crystal  case  theory  remark  result
fluorinated α-Al2O3(0001), with 15.3 bridging F per nm², after replacing 0.7 O per nm² by 2 F each  1.37 nm² cell  r²SCAN+rVV10  a rebuilt layer, which a real surface needn't reach  mean Bader charge before the modification, lifted surface Al bonded to 1 F of the added atoms 2.62 e; mean q_Bader(Al) after modification, lifted surface Al bonded to 1 added F atoms 2.63 e; mean length of the intact back bonds to F before the modification (lifted surface Al bonded to 1 F of the added atoms) 1.757 Å; mean length of the intact back bonds to F after the modification (lifted surface Al bonded to 1 F of the added atoms) 1.709 Å
initially bare GaN(10-10), after adsorbing 9.1 HCl per nm²  0.99 nm² cell  r²SCAN+rVV10  a rebuilt layer, which a real surface needn't reach  mean Bader charge before the modification, lifted surface Ga bonded to 4 Cl of the added atoms 1.55 e; mean q_Bader(Ga) after modification, lifted surface Ga bonded to 4 added Cl atoms 1.64 e
initially clean Ru(0001) after adsorption of 7.9 Br atoms per nm²  in-plane supercell area: 0.76 nm2  r²SCAN+rVV10  -  mean Bader charge before modification of surface Ru bonded to 1 Br of the added atoms -0.06 e; mean net atomic charge (Bader) after modification, surface Ru with 1 added Br neighbors 0.13 e; avg. Ru-Ru back bond length, surface before modification, intact bonds, surface Ru with 1 added Br 2.656 Å; mean Ru–Ru back-bond length after modification, intact back bonds of surface Ru bonded to 1 added Br 2.650 Å
rearranged configuration of a-SiO2 with surface OH after HF adsorption at 5.5 molecules/nm²  in-plane supercell area: 1.45 nm2  r²SCAN+rVV10  a rebuilt layer, which a real surface needn't reach; one patch of a glass that a learned potential made  mean Bader charge before modification of surface Si bonded to 1 F of the added atoms 3.35 e; mean net atomic charge (Bader) after modification, surface Si with 1 added F neighbors 3.36 e; ⟨d(Si–O)⟩ of the intact back bonds before modification for surface Si bonded to 1 of the added F atoms 1.629 Å; mean bond distance from surface Si carrying 1 added F to its back-bonded O neighbors, intact bonds, after modification 1.613 Å
initially clean Pt(111) after adsorption of 5.0 O atoms per nm²  in-plane supercell area: 0.80 nm2  r²SCAN+rVV10  r2SCAN+rVV10's magnetism here may be an artefact  mean Bader charge before modification of surface Pt bonded to 1 O of the added atoms -0.05 e; mean net atomic charge (Bader) after modification, surface Pt with 1 added O neighbors 0.24 e; avg. Pt-Pt back bond length, surface before modification, intact bonds, surface Pt with 1 added O 2.782 Å; mean Pt–Pt back-bond length after modification, intact back bonds of surface Pt bonded to 1 added O 2.786 Å
rearranged form of amorphous Si3N4 with F and NH, after replacing 2.6 N per nm² by 3 F each  in-plane supercell area: 1.16 nm2  r²SCAN+rVV10  a rebuilt layer, which a real surface needn't reach; one patch of a glass that a learned potential made  mean Bader charge before modification of surface Si bonded to 1 F of the added atoms 3.22 e; mean net atomic charge (Bader) after modification, surface Si with 1 added F neighbors 3.28 e; ⟨d(Si–N)⟩ of the intact back bonds before modification for surface Si bonded to 1 of the added F atoms 1.739 Å; mean bond distance from surface Si carrying 1 added F to its back-bonded N neighbors, intact bonds, after modification 1.710 Å
(101)-oriented anatase-phase TiO2 with HF adsorbed on its previously bare surface at an areal density of 3.4 nm⁻²  in-plane supercell area: 1.16 nm2  r²SCAN+rVV10  a rebuilt layer, which a real surface needn't reach  mean Bader charge before modification of surface Ti bonded to 1 F of the added atoms 2.31 e; mean net atomic charge (Bader) after modification, surface Ti with 1 added F neighbors 2.40 e; ⟨d(Ti–O)⟩ of the intact back bonds before modification for surface Ti bonded to 1 of the added F atoms 1.941 Å; mean bond distance from surface Ti carrying 1 added F to its back-bonded O neighbors, intact bonds, after modification 1.965 Å
initially clean Cu(100) after adsorption of 11.8 N atoms per nm²  in-plane supercell area: 1.01 nm2  r²SCAN+rVV10  the slab may be too thin  mean Bader charge before modification of surface Cu bonded to 2 N of the added atoms -0.01 e; mean net atomic charge (Bader) after modification, surface Cu with 2 added N neighbors 0.50 e; avg. Cu-Cu back bond length, surface before modification, intact bonds, surface Cu with 2 added N 2.506 Å; mean Cu–Cu back-bond length after modification, intact back bonds of surface Cu bonded to 2 added N 2.595 Å
a rearranged form of fluorinated monoclinic ZrO2(-111), with F, after adsorbing 0.8 HF per nm²  1.33 nm² cell  r²SCAN+rVV10  a rebuilt layer, which a real surface needn't reach  mean Bader charge before modification of surface Zr bonded to 1 F of the added atoms 2.83 e; mean net atomic charge (Bader) after modification, surface Zr with 1 added F neighbors 2.84 e; bond distance before modification, averaged over the intact back bonds to the F and O neighbors of surface Zr that goes on to bind 1 added F 2.133 Å; post-modification mean length of intact back-bonds to F and O at surface Zr sites with 1 added F 2.199 Å
Si(110), with one H on each top Si atom, after adsorbing 1.6 HF per nm²  1.25 nm² cell  r²SCAN+rVV10  a rebuilt layer, which a real surface needn't reach  mean Bader charge before the modification, lifted surface Si bonded to 2 F of the added atoms 0.67 e; mean q_Bader(Si) after modification, lifted surface Si bonded to 2 added F atoms 2.25 e; ⟨d_Si–Si⟩ of intact back bonds prior to surface modification (lifted surface Si bearing 2 added F) 2.344 Å; average length of the intact Si–Si back bonds after surface modification, for a lifted surface Si bonded to 2 added F 2.356 Å
fluorinated rutile SnO2 (110) facet (initially 4.7 bridging and 4.7 terminal F/nm²) at a surface uptake of 3.1 HF/nm²  in-plane supercell area: 1.29 nm2  r²SCAN+rVV10  a rebuilt layer, which a real surface needn't reach; sensitive to the slab's thickness  mean Bader charge before modification of surface O bonded to 1 H of the added atoms -1.30 e; mean net atomic charge (Bader) after modification, surface O with 1 added H neighbors -1.27 e; ⟨d(O–Sn)⟩ of the intact back bonds before modification for surface O bonded to 1 of the added H atoms 2.076 Å; mean bond distance from surface O carrying 1 added H to its back-bonded Sn neighbors, intact bonds, after modification 2.084 Å
hydroxylated h-La2O3(0001) (rearranged, surface OH) after OH → Br substitution at 2.5 nm⁻²  in-plane supercell area: 1.20 nm2  r²SCAN+rVV10  a rebuilt layer, which a real surface needn't reach  mean Bader charge before modification of surface La bonded to 1 Br of the added atoms 2.15 e; mean net atomic charge (Bader) after modification, surface La with 1 added Br neighbors 2.13 e; ⟨d(La–O)⟩ of the intact back bonds before modification for surface La bonded to 1 of the added Br atoms 2.519 Å; mean bond distance from surface La carrying 1 added Br to its back-bonded O neighbors, intact bonds, after modification 2.500 Å
HfO2 (001) facet (monoclinic, aminated, bridging NH2 density 3.8 nm⁻², bridging OH density 3.8 nm⁻²) after an areal HCl uptake of 7.6 nm⁻²  in-plane supercell area: 1.05 nm2  r²SCAN+rVV10  a rebuilt layer, which a real surface needn't reach; the starting surface has a lower form  mean Bader charge before the modification, lifted surface N bonded to 2 H of the added atoms -1.33 e; mean q_Bader(N) after modification, lifted surface N bonded to 2 added H atoms -1.13 e
hydroxylated β-Ga2O3(010), with 5.8 terminal OH and 5.8 bridging OH per nm², after replacing 8.7 OH per nm² by Cl  1.37 nm² cell  r²SCAN+rVV10  a rebuilt layer, which a real surface needn't reach  mean Bader charge before modification of surface Ga bonded to 1 Cl of the added atoms 1.97 e; mean net atomic charge (Bader) after modification, surface Ga with 1 added Cl neighbors 1.92 e; ⟨d(Ga–O)⟩ of the intact back bonds before modification for surface Ga bonded to 1 of the added Cl atoms 1.900 Å; mean bond distance from surface Ga carrying 1 added Cl to its back-bonded O neighbors, intact bonds, after modification 1.905 Å
Ge(100)-p(2×2) + 1.6 H/nm², adsorbed on the bare buckled-dimer surface  in-plane supercell area: 1.28 nm2  r²SCAN+rVV10  -  mean Bader charge before modification of surface Ge bonded to 1 H of the added atoms 0.07 e; mean net atomic charge (Bader) after modification, surface Ge with 1 added H neighbors 0.32 e; avg. Ge-Ge back bond length, surface before modification, intact bonds, surface Ge with 1 added H 2.500 Å; mean Ge–Ge back-bond length after modification, intact back bonds of surface Ge bonded to 1 added H 2.470 Å
HCl-treated amorphous InGaZnO4 (bare before treatment, 6.0 HCl/nm² adsorbed)  in-plane supercell area: 1.16 nm2  r²SCAN+rVV10  a rebuilt layer, which a real surface needn't reach; one patch of a glass that a learned potential made  mean Bader charge before modification of surface Zn bonded to 2 Cl of the added atoms 1.28 e; mean net atomic charge (Bader) after modification, surface Zn with 2 added Cl neighbors 1.26 e; ⟨d(Zn–O)⟩ of the intact back bonds before modification for surface Zn bonded to 2 of the added Cl atoms 2.065 Å; mean bond distance from surface Zn carrying 2 added Cl to its back-bonded O neighbors, intact bonds, after modification 1.943 Å